Simulation summary

At the LAK on r2SCAN geometries level, a Zn atom (bonded to 4 O; 2.48 Å from the defect) at interstitial H (charge +1; as a hydroxyl; nearest metals Zn at 2.4 Å, Zn at 2.5 Å, In at 2.5 Å, Zn at 2.5 Å and Ga at 2.6 Å) in amorphous indium gallium zinc oxide with an atomic ratio of In:Ga:Zn = 5:1:6 (remark: such values missed their lab check; a learned potential made the glass) shows a quadrupole coupling C_Q of ⁶⁷Zn of 25.9 MHz. According to hybrid DFT (HSE06), interstitial F in amorphous In-Ga-Zn oxide (In:Ga:Zn = 2:1:2) (at a site where it rests at charge -1 as a fluoride ion, with F bonded to In at 2.14 Å, In at 2.19 Å, Fermi level at the conduction band minimum, against ½F2) (remark: a learned potential made the glass; not checked against measurements; one site in one model) has a formation energy (charge -1) of -3.17 eV. According to harmonic transition-state theory on r2SCAN+rVV10//rev-vdW-DF2, the reaction (MeCp)* → cyclo[C(CH2)CHCHCHCH]* + H* on Ir(111) (remark: the same calculation in rev-vdW-DF2 missed its lab check on barriers) has a log10 of the forward rate constant in s⁻¹ (200 °C) of 9.9, a log10 of the forward rate constant in s⁻¹ (300 °C) of 10.5, a log10 of the forward rate constant in s⁻¹ (400 °C) of 11.0 and a log10 of the backward rate constant in s⁻¹ (300 °C, per site at unit coverages) of 4.1. At the r2SCAN+rVV10 level, the reconstructed clean β-Ga₂O₃(010) surface after adsorption of 2.9 H/nm² (1.37 nm^2 surface supercell) (remark: a rebuilt layer, which a real surface needn't reach; from a provisional projection) shows a mean ICOHP of the intact back bonds to O before the modification (surface Ga bonded to 1 H of the added atoms) of -4.03 eV and a mean ICOHP of the intact back bonds to O after the modification (surface Ga bonded to 1 H of the added atoms) of -5.17 eV. According to DFT-PBEsol, Pca2_1 ZrO₂:(La,Ga) with 6.25% La and 6.25% Ga on the cation sublattice and 3.12% charge-compensating V_O on the O sublattice (fully relaxed, single Zr₂₈La₂Ga₂O₆₂ SQS) (remark: not checked against measurements; the polar phase is strongly distorted) has a lattice constant a of 5.260 Å, a lattice constant b of 5.083 Å and a lattice constant c of 5.113 Å. According to transition-state theory on rev-vdW-DF2//r2SCAN+rVV10, the reaction Si3H8(g) → Si3H7* + H* (dissociative adsorption) at two bonded surface atoms (bare Si and bare Si) on otherwise hydrogen-terminated Si(110) surface (slab area 1.25 nm² per cell) (remark: r2SCAN+rVV10 missed its lab check on barriers) has a log10 of the rate of crossing the barrier in s⁻¹ (from the gas at 1 Torr, per free site, 400 °C) of 1.1, a log10 of the rate of crossing the barrier in s⁻¹ (from the gas at 1 Torr, per free site, 600 °C) of 0.9, a log10 of the rate of crossing the barrier in s⁻¹ (from the gas at 1 Torr, per free site, 800 °C) of 0.9, a log10 of the rate of crossing the barrier in s⁻¹ (from the gas at 1 Torr, per free site, 1000 °C) of 0.8, a log10 of the rate constant of crossing the barrier in s⁻¹ (from the adsorbed state, 400 °C) of 8.8 and a log10 of the rate constant of crossing the barrier in s⁻¹ (from the adsorbed state, 600 °C) of 9.5. According to CCSD(T)//ωB97X-D3(BJ), dissociative ionization of gaseous Co(OAc) by electron impact yielding Co⁺ + OAc + 2 e⁻ (remark: not checked against measurements; spin-contaminated) has a thermochemical threshold energy at 0 K of 11.42 eV. According to RPBE//rev-vdW-DF2, layer of F adatoms on the Si-terminated (111) surface of CoSi₂ (cell cross-section 1.12 nm^2) (remark: not checked against measurements; lies above a mixture of thinner and denser layers in rev-vdW-DF2) has a mean formation energy per adsorbate (3.6 per nm², against F2(g)) of -3.61 eV and a mean formation energy per adsorbate (5.4 per nm², against F2(g)) of -3.65 eV. At the r2SCAN ΔSCF level, an Al atom (bonded to 3 O at 1.75 to 1.80 Å and 2 Pt at 2.55 to 2.73 Å; 2.2 Å into the amorphous Al2O3 from the electrode's outer plane) in a stack of a-Al₂O₃ with Pt(111) top and bottom electrodes (remark: atoms' shifts narrowly missed their lab check; one small model of the interface; the shift's zero is unsure by a few tenths of an eV; the frozen core made Al's shifts 12% off in test molecules) shows a core-level Al 2p binding-energy shift (relative to the mean line 3 to 5.5 Å from the metal in the amorphous Al2O3) of -0.67 eV. According to transition-state theory on optB88-vdW//r2SCAN+rVV10, the reaction O-H* + TiCl4 → O-TiCl3* + HCl on native copper oxide modeled as Cu₂O(100) with 5.6 bridging OH nm⁻² (A = 1.43 nm², P = 10 Pa) (remark: r2SCAN+rVV10 missed its lab check on sticking probabilities; includes a rearrangement of the surface; other bonds change too; with estimated vibrations) has a log10 of the net rate per site in s⁻¹, ignoring competing reactions (150 °C) of 4.3, a log10 of the net rate per site in s⁻¹, ignoring competing reactions (250 °C) of 4.2, a log10 of the net rate per site in s⁻¹, ignoring competing reactions (350 °C) of 4.0 and a log10 of the net rate per site in s⁻¹, ignoring competing reactions (450 °C) of 3.7. At the DFT (r2SCAN) level, hcp Ru(10-10) with a flat, clean surface (terminated with the top layer 0.78 Å above the second layer, surface cell area 92 Å²) (remark: not checked against measurements) shows a fraction of reflected electrons that keep their in-plane wavevector of 1 and a fraction of electrons reflected into another band of 0.47. At the detailed balance with unit sticking on optB88-vdW//rev-vdW-DF2 level, the CO₂ adsorbate on W(110) (remark: the same calculation in rev-vdW-DF2 missed its lab check on binding energies) shows a log10 of the desorption rate constant in s⁻¹ (200 °C) of -0.2, a log10 of the desorption rate constant in s⁻¹ (300 °C) of 2.7 and a log10 of the desorption rate constant in s⁻¹ (400 °C) of 4.7.